r²SCAN+rVV10 predicts that WTi4C5 (space group R-3m, rhombohedral) has a net magnetic moment of 0.00 μB per atom.

DFT-r2SCAN gives Fe4Mn4MgSr7O24 (space group R3m, rhombohedral) a net magnetic moment of 0.55 μB per atom.

DFT-r2SCAN predicts that Ca2WO5 (space group P21/c) has a net magnetic moment of 0.00 μB per atom.

DFT-r2SCAN predicts that Co4FeTh (space group P-6m2, hexagonal) has a net magnetic moment of 1.38 μB per atom.

DFT-r2SCAN predicts that Ga2Te5 (space group I4/m) has a net magnetic moment of 0.00 μB per atom.

DFT-r2SCAN predicts that Sn4Pr3Li4 (space group Immm, orthorhombic) (remark: 4f moments left out) has a net magnetic moment of 0.00 μB per atom.

r²SCAN+rVV10 predicts that LiF (space group Fm-3m) has a net magnetic moment of 0.00 μB per atom.

r²SCAN+rVV10 gives Bi4In4Ba3 (space group C2/m, monoclinic) a net magnetic moment of 0.00 μB per atom.

DFT-r2SCAN predicts that hexagonal Li2O2 (space group P6_3/mmc, hexagonal) has a net magnetic moment of 0.00 μB per atom.

r²SCAN+rVV10 predicts that Li4OI2 (space group I4/mmm, tetragonal) has a net magnetic moment of 0.00 μB per atom.

DFT-r2SCAN gives InTi3O (space group Pm-3m, cubic) (remark: the magnetic order is undecided) a net magnetic moment of 0.62 μB per atom.

optB86b-vdW predicts that MoTeSe (space group P-3m1, trigonal) has a net magnetic moment of 0.00 μB per atom.

r²SCANh gives antiperovskite BiSr3N a net magnetic moment of 0.00 μB per atom.

DFT-r2SCAN gives ThAu2In (space group Fm-3m) a net magnetic moment of 0.00 μB per atom.

r²SCAN+rVV10 predicts that Nd2AgSe (space group R-3m) (remark: 4f moments left out) has a net magnetic moment of 0.00 μB per atom.

DFT-r2SCAN predicts that Ni6Mo2P3 (space group Pmmn, orthorhombic) has a net magnetic moment of 0.00 μB per atom.

DFT-r2SCAN predicts that RhGdTe (space group Pnma, orthorhombic) (remark: the magnetic order is undecided) has a net magnetic moment of 2.34 μB per atom.

DFT-r2SCAN predicts that YGeTe3 (space group P21/m) has a net magnetic moment of 0.00 μB per atom.

DFT-r2SCAN predicts that Li3PS4 (space group Pmn2_1, orthorhombic) has a net magnetic moment of 0.00 μB per atom.

r²SCANh predicts that Ir6Sc17SbO36 (space group P1, triclinic) has a net magnetic moment of 0.00 μB per atom.

DFT-r2SCAN predicts that ZnNi5 (space group Cmmm, orthorhombic) has a net magnetic moment of 0.46 μB per atom.

DFT-r2SCAN predicts that GeSiO4 (space group P3_121, trigonal) has a net magnetic moment of 0.00 μB per atom.

DFT-PBEsol gives InAuHo (space group P-62m, hexagonal) (remark: 4f moments left out) a net magnetic moment of 0.00 μB per atom.

DFT-r2SCAN predicts that AuAsSe (space group Pnma, orthorhombic) has a net magnetic moment of 0.00 μB per atom.